{"compound": "CuAl2", "space_group": "I4/mcm", "system": "O diffusing interstitially, at the highest saddle for diffusion in three dimensions, O next to 2 Al and 2 Cu", "method": "r²SCAN", "remark": "rough, from a coarse k-mesh", "relaxation volume [Å³]": 10.1}
{"compound": "hexagonal GaN", "system": "vacancy-Ge pair (v_Ga–Ge_Ga), in its lowest form at each charge", "method": "HSE", "remark": "not checked against measurements", "relaxation volume (charge -1, Fermi level at the valence band top) [Å³]": 1.4, "relaxation volume (charge -1, Fermi level at the conduction band bottom) [Å³]": -4.7, "slope of the formation energy with tensile biaxial strain in the (001) plane (charge -1, Fermi level at the valence band top) [meV/%]": -44, "slope of the formation energy with tensile strain under uniaxial stress along [100] (charge -1, Fermi level at the valence band top, minimum over orientations) [meV/%]": -18, "slope of the formation energy with tensile strain under uniaxial stress along [100] (charge -1, Fermi level at the valence band top, maximum over orientations) [meV/%]": -13}
{"compound": "zinc blende GaP", "space_group": "F-43m", "system": "In-for-Ga substitution, in its lowest form at each charge", "method": "DD-r²SCAN", "remark": "not checked against measurements", "relaxation volume (charge 0) [Å³]": 9.8, "slope of the formation energy with tensile biaxial strain in the (001) plane (charge 0) [meV/%]": -64, "slope of the formation energy with tensile strain under uniaxial stress along [110] (charge 0) [meV/%]": -31}
{"compound": "B2 RuAl", "space_group": "Pm-3m", "system": "Pt-for-Ru substitution", "method": "RPBE", "remark": "not checked against measurements", "relaxation volume [Å³]": 1.1, "slope of the formation energy with tensile biaxial strain in the (001) plane [meV/%]": -14, "slope of the formation energy with tensile strain under uniaxial stress along [100] [meV/%]": -5}
{"compound": "diamond-cubic Ge", "space_group": "Fd-3m", "system": "P-P pair (P_Ge–P_Ge), in its lowest form at each charge", "method": "r²SCAN", "remark": "the pair may not be bound", "relaxation volume (charge +1, Fermi level at the valence band top) [Å³]": -2.8, "relaxation volume (charge +1, Fermi level at the conduction band bottom) [Å³]": 4.6, "slope of the formation energy with tensile biaxial strain in the (001) plane (charge +1, Fermi level at the valence band top) [meV/%]": 17, "slope of the formation energy with tensile strain under uniaxial stress along [110] (charge +1, Fermi level at the valence band top, minimum over orientations) [meV/%]": -28, "slope of the formation energy with tensile strain under uniaxial stress along [110] (charge +1, Fermi level at the valence band top, maximum over orientations) [meV/%]": 44}
{"compound": "4H-SiC", "system": "Ca-for-Si substitution, in its lowest form at each charge", "method": "DD-r²SCAN", "remark": "not checked against measurements", "relaxation volume (charge -1, Fermi level at the valence band top) [Å³]": 14.1, "relaxation volume (charge -1, Fermi level at the conduction band bottom) [Å³]": 13.6, "slope of the formation energy with tensile biaxial strain in the (001) plane (charge -1, Fermi level at the valence band top) [meV/%]": -387, "slope of the formation energy with tensile strain under uniaxial stress along [100] (charge -1, Fermi level at the valence band top, minimum over orientations) [meV/%]": -157, "slope of the formation energy with tensile strain under uniaxial stress along [100] (charge -1, Fermi level at the valence band top, maximum over orientations) [meV/%]": -153}
{"compound": "CuAu-I ordered InGaAs2", "space_group": "P-4m2", "system": "Si on Ga's site next to interstitial H, an ordered alloy, in its lowest form at each charge", "method": "HSE", "remark": "not checked against measurements", "relaxation volume (charge 0) [Å³]": -1.0, "slope of the formation energy with tensile biaxial strain in the (001) plane (charge 0) [meV/%]": 1, "slope of the formation energy with tensile strain under uniaxial stress along [100] of the tetragonal cell (charge 0, minimum over orientations) [meV/%]": -3, "slope of the formation energy with tensile strain under uniaxial stress along [100] of the tetragonal cell (charge 0, maximum over orientations) [meV/%]": 4}
{"compound": "monoclinic ZrO2", "system": "Sb-for-Zr substitution, in its lowest form at each charge", "method": "HSE", "remark": "not checked against measurements", "relaxation volume (charge +1, Fermi level at the valence band top) [Å³]": -0.1, "relaxation volume (charge +1, Fermi level at the conduction band bottom) [Å³]": -0.6, "slope of the formation energy with tensile biaxial strain in the (001) plane (charge +1, Fermi level at the valence band top) [meV/%]": 135, "slope of the formation energy with tensile strain under uniaxial stress along [100] (charge +1, Fermi level at the valence band top) [meV/%]": 41}
{"compound": "HfO2", "space_group": "Pca2_1", "system": "oxygen divacancy (v_O–v_O), in its lowest form at each charge", "method": "DD-r²SCAN", "remark": "not checked against measurements", "relaxation volume (charge +1, Fermi level at the valence band top) [Å³]": -2.6, "relaxation volume (charge +1, Fermi level at the conduction band bottom) [Å³]": -0.8}
{"compound": "wurtzite AlN", "space_group": "P63mc", "system": "C on N's site next to interstitial H, in its lowest form at each charge", "method": "HSE", "remark": "the pair may not be bound; not checked against measurements", "relaxation volume (charge -2, Fermi level at the valence band top) [Å³]": 8.8, "relaxation volume (charge -2, Fermi level at the conduction band bottom) [Å³]": -5.2, "slope of the formation energy with tensile biaxial strain in the (001) plane (charge -2, Fermi level at the valence band top) [meV/%]": -339, "slope of the formation energy with tensile strain under uniaxial stress along [100] (charge -2, Fermi level at the valence band top, minimum over orientations) [meV/%]": -122, "slope of the formation energy with tensile strain under uniaxial stress along [100] (charge -2, Fermi level at the valence band top, maximum over orientations) [meV/%]": -118}
{"compound": "BAs", "space_group": "F-43m", "system": "In substituting for B at the (111) coherent twin boundary, a rotation twin, charge 0", "method": "r²SCAN (VASP)", "relaxation volume (far from the fault) [Å³]": 24.1}
{"compound": "β-Ga2O3", "space_group": "C2/m", "system": "vacancy-In pair (v_Ga–In_Ga), in its lowest form at each charge", "method": "r²SCAN", "remark": "not checked against measurements", "relaxation volume (charge -1, Fermi level at the valence band top) [Å³]": 5.7, "relaxation volume (charge -1, Fermi level at the conduction band bottom) [Å³]": -1.6}
{"compound": "TiSi", "space_group": "Pnma", "system": "O diffusing interstitially, at the highest saddle for diffusion along [010], O next to 1 Si and 2 Ti", "method": "r²SCAN", "remark": "rough, from a coarse k-mesh", "relaxation volume [Å³]": 11.4}
{"compound": "C54 TiSi2", "space_group": "Fddd", "system": "vacancy-Zn pair (v_Ti–Zn_Ti), in the lowest form on its migration path", "method": "r²SCAN", "remark": "not checked against measurements", "relaxation volume [Å³]": -1.8}
{"compound": "β-Si3N4", "system": "interstitial Rh, in its lowest form at each charge", "method": "r²SCAN", "remark": "not checked against measurements", "relaxation volume (charge +1, Fermi level at the valence band top) [Å³]": 3.1, "relaxation volume (charge +1, Fermi level at the conduction band bottom) [Å³]": 5.4}
{"compound": "InGaZnO4", "space_group": "P2/m", "system": "N on O's site next to N on O's site, with its cations ordered, in its lowest form at each charge", "method": "r²SCAN", "remark": "not checked against measurements", "relaxation volume (charge -1, Fermi level at the valence band top) [Å³]": 2.5, "relaxation volume (charge -1, Fermi level at the conduction band bottom) [Å³]": -0.7}
{"compound": "Nb3Al", "space_group": "Pm-3n", "system": "Nb-on-Al antisite defect", "method": "r²SCAN", "remark": "the lattice has imaginary phonons in one or more functionals", "relaxation volume (216-site supercell) [Å³]": 2.9, "distance from the defect atom to the nearest Nb atom [Å]": 2.94, "Bader charge of the Nb defect atom [e]": -0.22}
{"compound": "ZrN", "space_group": "Fm-3m", "system": "C trapped at a vacancy of N, C next to 6 Zr", "method": "r²SCAN", "remark": "rough, from a coarse k-mesh", "relaxation volume [Å³]": 2.1}
{"compound": "rock-salt TiN", "space_group": "Fm-3m", "system": "interstitial H, in the lowest form on its migration path", "method": "r²SCAN", "remark": "a rival form or path lies close; not checked against measurements", "relaxation volume [Å³]": 2.8}
{"compound": "Au", "space_group": "Fm-3m", "system": "substitutional vanadium impurity", "method": "r²SCAN", "relaxation volume (216-site supercell) [Å³]": -2.0, "distance from the defect atom to the nearest Au atom [Å]": 2.88, "Bader charge of the V defect atom [e]": 1.25, "local magnetic moment of the V defect atom along the cell's [μB]": 2.58}
{"compound": "MnP-type NiSi", "system": "W-for-Ni substitution", "method": "RPBE", "remark": "not checked against measurements", "relaxation volume [Å³]": 9.2, "slope of the formation energy with tensile biaxial strain in the (001) plane [meV/%]": -45, "slope of the formation energy with tensile strain under uniaxial stress along [100] [meV/%]": -67}
{"compound": "C", "space_group": "Fd-3m", "system": "interstitial B, in its lowest form at each charge", "method": "HSE", "relaxation volume (charge +1, Fermi level at the valence band top) [Å³]": 10.8, "relaxation volume (charge +1, Fermi level at the conduction band bottom) [Å³]": 11.7, "slope of the formation energy with tensile biaxial strain in the (001) plane (charge +1, Fermi level at the valence band top, minimum over orientations) [meV/%]": -676, "slope of the formation energy with tensile biaxial strain in the (001) plane (charge +1, Fermi level at the valence band top, maximum over orientations) [meV/%]": -326, "slope of the formation energy with tensile strain under uniaxial stress along [110] (charge +1, Fermi level at the valence band top, minimum over orientations) [meV/%]": -334, "slope of the formation energy with tensile strain under uniaxial stress along [110] (charge +1, Fermi level at the valence band top, maximum over orientations) [meV/%]": -109}
{"compound": "diamond cubic Si", "space_group": "Fd-3m", "system": "As on Si's site next to As on Si's site, in its lowest form at each charge", "method": "DD-r²SCAN", "remark": "the pair may not be bound", "relaxation volume (charge +1, Fermi level at the valence band top) [Å³]": 6.2, "relaxation volume (charge +1, Fermi level at the conduction band bottom) [Å³]": 3.5, "slope of the formation energy with tensile biaxial strain in the (001) plane (charge +1, Fermi level at the valence band top) [meV/%]": -49, "slope of the formation energy with tensile strain under uniaxial stress along [110] (charge +1, Fermi level at the valence band top, minimum over orientations) [meV/%]": -55, "slope of the formation energy with tensile strain under uniaxial stress along [110] (charge +1, Fermi level at the valence band top, maximum over orientations) [meV/%]": 10}
{"compound": "Mo3Al", "space_group": "Pm-3n", "system": "hydrogen trapped by the molybdenum vacancy, H next to 3 Mo and 1 Al", "method": "r²SCAN", "remark": "rough, from a coarse k-mesh", "relaxation volume [Å³]": -2.6}